Q: What does r²SCAN give for Zn2TaHf3 (P4/mmm, No. 123)?
A: The reflectivity (450 nm) is 50 %, the reflectivity (550 nm) is 51 %, the reflectivity (633 nm) is 52 % and the reflectivity (650 nm) is 52 %.

Q: What does r²SCAN give for Rh3Co2Ca2B4 (Fmmm, No. 69)?
A: The reflectivity (450 nm) is 47 %, the reflectivity (550 nm) is 49 %, the reflectivity (633 nm) is 52 % and the reflectivity (650 nm) is 52 %.

Task: estimate the r²SCAN result for Mg4Zr (I4/mmm).
Answer: reflectivity (450 nm) 74 %, reflectivity (550 nm) 76 %, reflectivity (633 nm) 64 % and reflectivity (650 nm) 64 %

Q: What does r²SCAN give for Sn2Zn (Fm-3m, No. 225)?
A: The reflectivity (450 nm) is 81 %, the reflectivity (550 nm) is 91 %, the reflectivity (633 nm) is 92 % and the reflectivity (650 nm) is 92 %.

Task: estimate the r²SCAN result for Ni2ScB2 (I4/mmm, No. 139).
Answer: reflectivity (450 nm) 51 %, reflectivity (550 nm) 58 %, reflectivity (633 nm) 65 % and reflectivity (650 nm) 67 %

Task: estimate the r²SCAN+rVV10 result for SnLa4Te2Se (P2/m, No. 10).
Answer: reflectivity (450 nm) 28 %, reflectivity (550 nm) 32 %, reflectivity (633 nm) 31 % and reflectivity (650 nm) 32 %

Q: What does r²SCAN give for Pt4Pd2La2P (I4/mmm, No. 139)?
A: The reflectivity (450 nm) is 47 %, the reflectivity (550 nm) is 44 %, the reflectivity (633 nm) is 49 % and the reflectivity (650 nm) is 51 %.

Task: estimate the r²SCAN result for WRhZn (P4/nmm).
Answer: reflectivity (450 nm) 58 %, reflectivity (550 nm) 64 %, reflectivity (633 nm) 64 % and reflectivity (650 nm) 64 %